Computed values

- W(110)/m-HfO₂(010)/W(110) (+5.6 O/nm²), O atom (bonded to 3 W at 2.01 to 2.19 Å; 3.2 Å from the defect's centre; 1.1 Å outside the electrode's outer plane) at La on Hf's site (2.7 Å into the monoclinic HfO2(010) from the electrode's outer plane) in a stack: r2SCAN ΔSCF (remark: atoms' shifts narrowly missed their lab check; one small model of the interface; includes a wider rearrangement of the stack; atoms move off their sites; the oxide's binding energies are probably too high) O 1s XPS peak position in binding energy (EF = 0, calibrated to one measured peak) 530.58 eV
- amorphous In-Zn mixed oxide with a molar In-to-Zn ratio of 1:2, O atom (bonded to 2 In and 2 Zn at 1.96 to 2.15 Å), defect-free, quenched sample 4: LAK on r2SCAN geometries (remark: such values missed their lab check; a learned potential made the glass) ¹⁷O QCC (C_Q) -1.98 MHz
- gas-phase protolysis Ru(CH3)Cp(CO)2 + N2H4 → Ru(NH2NH)(CH3)(CO)2 + CpH: r2SCAN-D4//ωB97X-D3(BJ) (remark: the same calculation in ωB97M-V missed its lab check on transition metals' reaction enthalpies) 298 K reaction enthalpy 121.7 kJ/mol
- perovskite BaZrO₃ with Ba partly replaced by 1 La and 1 K in 8 formula units, lowest arrangement found, stress-free, space group P-4m2: r2SCAN+rVV10 (remark: not checked against measurements) O contribution to the valence band maximum 0.98, Zr weight at the conduction band minimum (CBM) 0.85, O weight at the conduction band minimum (CBM) 0.07, Ba weight at the conduction band minimum (CBM) 0.05
- H-occupied O vacancy in amorphous Sn-Zn oxide with Sn:Zn = 1:1, mean over sites: HSE06 (relaxed in HSE06) (remark: a learned potential made the glass; not checked against measurements; the RPA puts such levels lower in energy; some of its traps are shallow in r2SCAN, and may ionise in a larger cell) (1−/1+) defect level below the bottom of the conduction band -0.48 eV, thermodynamic transition level ε(+1/-1) measured downwards from the CBM, after any downhill hop in each charge state -0.73 eV
- HfO2 (Pca21), N on O's site next to Ta on Hf's site, in its lowest form at each charge: DFT-r2SCAN (remark: the supercell may bias an open shell's anisotropy; not checked against measurements) slope of defect formation energy vs. (001) biaxial tensile strain, charge state +1, Fermi level at VBM 38 meV/%, formation energy strain slope, uniaxial tension ∥ [100], q = +1, EF − E_VBM = 0 -7 meV/%
- EtCp overlayer on the (100) face of iridium, 1.86 nm² cell: r2SCAN+rVV10//rev-vdW-DF2 (remark: not checked against measurements) ΔEf per adsorbate at 0.5 nm^-2 vs. CH₄(g) and H₂(g), mean 4.36 eV, ΔEf per adsorbate at 1.1 nm^-2 vs. CH₄(g) and H₂(g), mean 4.41 eV, ΔEf per adsorbate at 1.6 nm^-2 vs. CH₄(g) and H₂(g), mean 4.45 eV, ΔEf per adsorbate at 2.1 nm^-2 vs. CH₄(g) and H₂(g), mean 4.50 eV, ΔEf per adsorbate at 2.7 nm^-2 vs. CH₄(g) and H₂(g), mean 4.59 eV
- WN (Pm-3m, no. 221), Ge interstitial migration: PBEsol on r2SCAN geometries (remark: not checked against measurements) Em (3D) 4.89 eV, transition-state solution energy of Ge, highest saddle, vs. elemental bulk Ge 7.33 eV
- phosphosilicate glass (PSG) with P:Si = 1:8 (Si₃₂P₄O₇₄ model), reaction Si-O + H2S → Si-SH + H-O of one molecule with one Si-O bond, mean over 3 typical bonds: PBE0-D3(BJ) on r2SCAN+rVV10 geometries (remark: the same calculation in r2SCAN+rVV10 missed its lab check on reaction energies; the glass is a bond-switching model) reaction energy relative to the gas-phase molecule and the pristine glass (negative = exothermic) 1.25 eV
- single Ar atom on a pristine freestanding 1H-WSe₂ monolayer, in its physisorption well: r2SCAN+rVV10 perpendicular distance to the sheet mid-plane 5.03 Å, net atomic charge of Ar from Bader analysis -0.01 e, smallest separation between the guest argon and any selenium atom of the host sheet 3.85 Å, maximum displacement magnitude u_max among sheet atoms 0.00 Å, magnetic moment from the integrated net spin density 0.00 μ_B
- surface reaction Si₂H₆* + F* ⟶ SiH₃SiH₂* + HF* on the Si/Ti-terminated Ti₅Si₃(0001) slab: harmonic transition-state theory on optB88-vdW//rev-vdW-DF2 (remark: the same calculation in rev-vdW-DF2 missed its lab check on barriers; the program warned about an electronic state; a much lower path may exist) log10 k_fwd (s⁻¹ per site, unit coverages) at 200 °C -17.4, log10 k_fwd (s⁻¹ per site, unit coverages) at 300 °C -11.9, log10 k_fwd (s⁻¹ per site, unit coverages) at 400 °C -8.1, log10 of the site-normalized backward rate constant in s⁻¹ at unit coverages, 300 °C 6.4
- gas-phase ligand-exchange reaction IrH₂F₄ + SiH₄ → IrH₃F₃ + SiH₃F: ωB97X-D3(BJ) (remark: a species has a lower, rearranged form; a species is a high-lying quartet, not what would really form) Ir–H internuclear separation for the new bond in the first-listed product 1.58 Å, Mayer bond order of the new Ir-H bond in the first product 0.85, Ir Hirshfeld charge (first product) 0.54 e
- bare W(110), one impact of a neutral 25 eV Xe atom, incident along the normal, on a line that passes 0.87 Å from W at the top and 0.84 Å from W 2.1 Å below the top, slab at 0 K, depths below the host's highest atom, negative above it: r2SCAN molecular dynamics (remark: one trajectory, not a mean) kinetic energy of the substrate at t = 1.3 fs 0.00 eV, kinetic energy of the substrate at t = 11.6 fs 0.00 eV, kinetic energy of the substrate at t = 22.3 fs 0.00 eV, kinetic energy of the substrate at t = 33 fs 0.00 eV, kinetic energy of the substrate at t = 44.1 fs 0.09 eV, kinetic energy of the substrate at t = 54.8 fs 3.48 eV
- GaSb (F-43m) with Se on 1.56% of the Sb sites (2.7×10²⁰ cm⁻³), periodic array of neutral dopants, at the undoped r2SCAN+rVV10 lattice, no spin-orbit coupling: LAK on r2SCAN geometries (remark: not checked against measurements) height of the L valley above the bottom of the conduction band in the pure host 0.129 eV, Δ-valley energy at 0.81 Γ–X relative to the CBM (undoped) 0.464 eV
- Si (Fd-3m), Pb on Si's site at the perfect 60° dislocation, Burgers vector 1/2⟨110⟩, line along ⟨110⟩, glide plane (111), core structure: glide set, with a 5/7 ring and its core atoms paired along the line, one defect per 15.4 Å of line: dielectric-dependent r2SCAN hybrid on r2SCAN geometries (remark: the same calculation in r2SCAN missed its lab check) segregation energy to the dislocation for charge state 0, sign chosen so that positive means attraction 1.02 eV
- gaseous MnEt(CO)4⁺, doublet, cation of: tetracarbonyl(ethyl)manganese: ωB97X-D3(BJ) lowest integrated Hirshfeld spin density on a single carbonyl ligand -0.02, highest spin population of a single coordinated CO from Hirshfeld analysis 0.06
- interstitial O near the interface of SiO₂ on Si₀.₅Ge₀.₅(001) strained to Si, 0.1 Å into the Si0.5Ge0.5 from interface 1, bonded to 2 Si at charge 0, bonded to 2 Si at charge -2: TASK (remark: one site in one model; a metastable level in HSE06; its rebonding leaves an atom further out short of a bond; the same calculation in HSE06 missed its lab check) ε(-1/-2) − E_VBM, Si₀.₅Ge₀.₅ 0.35 eV
- clean GaAs(110), O atom (bonded to Ga and As of the surface; accepting an H bond from O) of reacted H2O2 (split into H2O (on Ga) and O (on As and Ga)), coverage 0.74 per nm²: PBEsol ΔSCF on r2SCAN+rVV10 geometries (remark: its lab check passed, but had no case like this; other products may be lower) binding energy Eb of the oxygen 1s level with respect to the vacuum level of the surface without adsorbates (calibrated to one measured line) 535.29 eV
- reaction 1/3 [CuI]3(g) + 1/4 SiH4(g) → Cu(s) + 1/4 SiI4(g) + 1/2 H2(g): CCSD(T) with measured sublimation enthalpies ΔH(298 K) of reaction -0.15 eV
- otherwise hydrogen-covered germanium (110) surface, reaction GeCl3* + H* → GeCl2* + HCl(g) (elimination from an adsorbed fragment; the group's Cl leaves with the other site's H) at two bonded surface atoms (Ge-GeCl3 and Ge-H), 1.36 nm² cell: transition-state theory on HSE06-D3(BJ)//r2SCAN+rVV10 (remark: not checked against measurements; the products lie above the transition state) log10[k(300 °C)/s⁻¹] -3.0, log10[k(400 °C)/s⁻¹] -0.5, log10[k(500 °C)/s⁻¹] 1.3
- amorphous In-Ga-Zn oxide (In:Ga:Zn = 2:1:2), O atom (of a hydroxyl; neighbours Zn at 1.96 Å (which has 4 O), Zn at 1.96 Å (4 O), Zn at 2.19 Å (5 O); H at 0.978 Å; 0.98 Å from the defect) at interstitial H (charge +1; as a hydroxyl; nearest metals Zn at 2.4 Å, Zn at 2.5 Å, Zn at 2.5 Å, In at 2.6 Å and In at 3.0 Å): LAK on r2SCAN geometries (remark: such values missed their lab check; a learned potential made the glass; includes a lasting rearrangement of the glass) ¹⁷O QCC (C_Q) -6.21 MHz, electric-field-gradient (EFG) asymmetry η 0.45
- 2H-WSe₂ (space group P63/mmc) with C replacing 2.08% of the Se atoms (6.7×10²⁰ cm⁻³), bulk layered crystal, periodic array of neutral dopants, at the undoped r2SCAN+rVV10 lattice, no spin-orbit coupling: r2SCAN on r2SCAN+rVV10 geometries (remark: not checked against measurements) relative valence-band velocity after folding correction, at a hole filling of one per dopant 0.70, spectral weight remaining in the unfolded VB where the Fermi level would lie for one hole per dopant 81 %, C-projected weight of the valence band at the energy reached by one hole per dopant 1.4 %, percentage of valence-band character on the replaced atom in the pristine host at the Fermi energy set by one hole per dopant 0.5 %
- α-cristobalite SiO₂(101) with 4.9 Q³ silanols/nm², Fe atom (in FeHS; bonded to S, and to 2 O of the surface) of the adsorbed product of the step O-Fe(C5H5)* + H2S → O-Fe(SH)* + CpH (earlier: FeCp2 binds at O-H and loses Cp as CpH), coverage 0.61 per nm²: PBEsol ΔSCF on r2SCAN+rVV10 geometries (remark: its lab check passed, but had no case like this; its calibration, in a metal, may not carry over; the product may have lower forms; less sure, as electrons probably drifted into a level that the hole pulls down; about the mean of a spin-split line; functionals disagree widely; less sure for a transition metal in a compound) binding energy Eb of the iron 2p3/2 level with respect to the vacuum level of the surface without adsorbates (calibrated to one measured line) 715.27 eV
- rutile SnO₂ (P4₂/mnm, no. 136), Rh dopant on a Sn site (Rh_Sn), charge 0, spin 1/2, about D2h symmetry, nucleus: Sn with 6 O at 2.06 to 2.07 Å, 4.76 Å from the atom with the most spin, mean of 4 alike: PBEsol on HSE06 geometries Voronoi spin population of the atom 0.000 electrons